| Compound | Symmetry | Case | Functional | Remark | Result |
|---|---|---|---|---|---|
| isolated Pd adatom on Pd(111) | - | - | GGA-PBEsol | - | nearest Pd neighbor distance in the transition-state geometry of the most favorable hop 2.49 angstrom; saddle-point height over the outermost atom of the clean surface, lowest-energy hopping path 1.92 angstrom; q_Bader at the saddle point of the easiest hop 0.04 e; size of the adatom's Hirshfeld spin moment at the activated state of the easiest hop 0.00 Bohr magnetons |
| gaseous TeMe(SH) | - | name: methyl(sulfanyl)tellurium | ωB97X-D3(BJ) | - | zero point energy (ZPE) 1.271 eV; smallest harmonic wavenumber 116 cm^-1; highest harmonic frequency ω_max 3205 cm^-1 |
| In in place of one Cu atom 2.1 Å below the Cu(111) surface | - | - | rev-vdW-DF2 | this method missed its lab check on pure metals | energy change on replacing one copper atom with indium drawn from gaseous InH3 less 3/2 H2, the removed atom going to solid copper -1.63 eV; segregation energy relative to the equivalent site 4.1 Å below the surface (negative if this site is favored) 0.03 eV |
| otherwise clean GaN(10-10) surface | - | reaction CH3* + H* → CH4(g) (recombinative desorption) at two top atoms that surface each other across a trough (Ga-CH3 and N-H), 1.32 nm² cell | r2SCAN+rVV10 | - | d(C–H) at the TS (bond formed) 1.35 angstrom; TS bond length of the Ga–C bond that is cleaved 2.22 angstrom; TS bond length of the N–H bond that is cleaved 1.41 angstrom; lower bound on the TS imaginary frequency 1300 cm^-1 |
| β-Si3N4 | P63/m | Cr on Si's site, net spin 2 μB at charge 0 and 3 μB at charge -1 | r2SCAN meta-GGA | - | configuration-coordinate difference ΔQ between the q = 0 and q = -1 equilibrium geometries 1.21 amu^½ Å; peak atomic displacement for the 0/-1 charge-state pair 0.12 angstrom |
| Ge | No. 227 | tin replacing germanium at the intrinsic stacking fault on the (111) plane, charge 0 | r2SCAN (VASP) | not checked against measurements | E_seg at the site nearest the fault plane, negative for binding -0.047 eV; change in fault energy per 1% of sites, estimated for a dilute random solid solution -0.9 mJ/m² |
| Al | No. 225 | (111) cleavage through a layer of substitutional Li on Al sites, 3.63 Li per nm² or 1 per 4 primitive cells of the plane, neutral cell, cut between atomic planes 2.30 Å apart | r2SCAN meta-GGA | not checked against measurements | change in rigid work of separation per Li atom relative to the pure crystal -0.23 eV; theoretical cohesive strength for rigid-block separation 12.6 GPa; relative change in peak traction with respect to the pure crystal -7.5 % |
| bulk solid CaF2 | Fm-3m | etch reaction CaF2(s) + 2 Hhfac(g) → Ca(hfac)2(g) + 2 HF(g) | r2SCAN+rVV10 | - | overall reaction energy per atom removed 2.93 eV |
| otherwise adsorbate-free Si(001)(2×1) | - | band of the Ge-Cl stretch of Cl bonded to Ge (one mode per cell) at the reacting site before the step H* + Cl* → HCl(g) (at the two atoms of one dimer (Si-H and Ge-Cl)), 2.4 nm² cell | GGA-PBEsol | not checked against measurements | integrated IR absorption intensity per cell, polarised along the surface normal 16 km/mol |
| the aqueous cleavage of the Si-N bond of Si(NHSiH3)2(OH)-NHSiH3 (a cluster model of silicon nitride) by HF with acetic acid | - | 3 further explicit waters, etchant at 1 mol/L, its parts already together, associative path | LC-ωPBE-D3(BJ)/SMD//B3LYP-D4 | this method missed its lab check | Gibbs energy change ΔG for forming the prereaction complex from the separated reactants at 25 °C 18.3 kJ mol⁻¹; relative Gibbs energy of TS1 (Si-F formation, 25 °C, separated reactants taken as zero) 36.9 kJ mol⁻¹; relative Gibbs energy of the intermediate adduct (25 °C, separated reactants taken as zero) -6.0 kJ mol⁻¹; ΔG of TS2 vs. separated reactants (Si–N cleavage, 25 °C) 1.4 kJ mol⁻¹; Gibbs energy ΔG of the post-reactive complex relative to the reactants at infinite separation (25 °C) -21.9 kJ mol⁻¹ |
| ordered Hf0.5Zr0.5O2 | No. 7 | F-H pair (F_O–H_i), polar orthorhombic phase, Hf and Zr in alternate (001) planes, charge 0, on the O site with 2 Zr at 2.04 to 2.16 Å and 1 Hf at 2.13 Å, atom: F with 2 Hf at 2.13 to 2.75 Å, 2 Zr at 2.15 to 2.52 Å and 6 O at 2.47 to 2.71 Å, part of the defect | PBEsol ΔSCF on r2SCAN geometries | such values missed their lab check, which had only other elements | F 1s core-level shift with respect to F_O in the +1 charge state -0.53 eV |
| ferroelectric o-phase (Pca21) Hf0.5Zr0.5O2 (111) layer between two grounded Ru (0001) contacts | - | 10 cation planes thick, ordered alloy, hcp Ru strained to fit the film, abrupt single-domain model, polarization counted from cubic fluorite | LDA on r2SCAN+rVV10 geometries | the same calculation in HSE06 missed its lab check | n-type Schottky barrier with polarisation pointing away from the interface 1.52 eV; Schottky barrier for electrons Φ_Bn (P toward the contact) 1.72 eV; hole Schottky barrier height with polarization pointing away from the interface 2.45 eV; hole barrier height for polarization directed toward the interface 2.25 eV |